DFT results

MgPb2S2Se in P3m1, (11-20) surface, 6.1 Å film | r2SCAN+rVV10 (remark: doubtful: it includes the strain energy of another functional's geometry) | surface energy σ: 0.7 J/m²
Hf₃S₂TaTe₆ in No. 10 | DFT (LDA) | mean atomic volume: 26 A^3/atom
IrNb, (101) slab, about 9 Å thick, with Mn for the outermost Nb | HISS | density of states within about 0.2 eV of the Fermi energy: 0.501 states/eV per atom | DOS spin polarization near E_F: -11.10 % | largest on-site spin moment: 4.433 μB
AgPtY₂ in No. 123, (110) face, 9.9 Å film | DFT (PBEsol) | computed band-gap energy: 0.0 eV
Be2Re in P63/mmc | PBEsol+SOC (remark: doubtful: it includes the strain energy of another functional's geometry) | enthalpy of formation: -0.4 eV per atom
GeHf₂ in No. 140, Ge-site Cr (CrGe), 1 in 8 | DFT (r2SCAN) | ΔE_sub: 3.1 eV
Co3Sn2 in R-3m, neutral Sn vacancy (6-fold site), 30-atom cell | SOGGA | density of states within about 0.4 eV of the Fermi energy: 1.388 states/eV per atom | DOS spin polarization near E_F: -55.64 % | total spin moment per cell: 18.35 μB | largest on-site spin moment: 1.252 μB
Mo₂S₁₀Sn₂W in No. 8, 2D sheet, 1 layer | HSE06+D3 | cleavage energy: 0.3 J/m²
Heusler TiPd2Al in Fm-3m, (110) surface, 6.6 Å film | HISS | workfunction: 4.2 eV
CdMgSe₃Zn in No. 156, (11-20) face, 6.2 Å film | DFT (PBEsol) | surface energy σ: 0.4 J/m²
CdZn2Se3 in I-4m2, neutral Cd vacancy, 30-atom cell | hybrid DFT (HSE06) | computed max. energy gap near E_F: 2.014 eV | computed highest occupied to lowest unoccupied eigenvalue gap: 0.000 eV
Sr2AsCl in R-3m, (11-20) surface, 4.5 Å film | hybrid DFT (HSE06) | computed direct band gap: 1.784 eV
CrRh₂ in No. 141, (001) face, 22.6 Å film | DFT (PBEsol) | workfunction: 4.9 eV
Co₂GeMn₂Si in No. 187, (11-20) face, 7.9 Å film | DFT (r2SCAN) (remark: doubtful: it includes the strain energy of another functional's geometry) | surface energy σ: 1.6 J/m²
HfNiP in No. 62 | r2SCAN+rVV10 | mean atomic volume: 14 A^3/atom
Cu2TlInS4 in I-4 | hybrid DFT (HSE06) | computed highest occupied to lowest unoccupied eigenvalue gap: 0.547 eV
TiTaCN in R3m, (11-20) surface, 7.7 Å film | DFT (PBEsol) | surface energy σ: 3.3 J/m²
InPd₂Y₂ in No. 127, Pd-site Ni (NiPd), 1 in 12 | r2SCAN+rVV10 | ΔE_sub: 1.1 eV
Al₃Ca₂Rh in No. 194, (10-10) face, 4.8 Å film | hybrid DFT (HSE06) | workfunction: 2.9 eV
Ca2Pd4Ga3Sb in P-4m2, neutral Ca-on-Pd antisite (site 1 of 3), 30-atom cell | DFT (r2SCAN) | avg. 1NN radial relaxation around the defect (+ outward, − inward): 0.279 Å | maximum displacement of a host atom from its unrelaxed position: 0.291 Å
Pd₂Ta in No. 139, (001) face, 12.5 Å film | optB88-vdW | workfunction: 5.2 eV
Ni₂Si (dinickel silicide) in No. 59, (010) face, 3.8 Å film | MGGAC | computed band-gap energy: 0.0 eV; vs expt.: bulk Ni2Si (Pnma): band gap 0 eV (metallic, no gap)
D03 AlCu₃, Al-site Cd (CdAl), 1 in 8 | DFT (r2SCAN) | ΔE_sub: 1.1 eV
Ga₂MgPtSr in No. 44 | DFT (PBEsol) | bulk modulus B_0: 65 GPa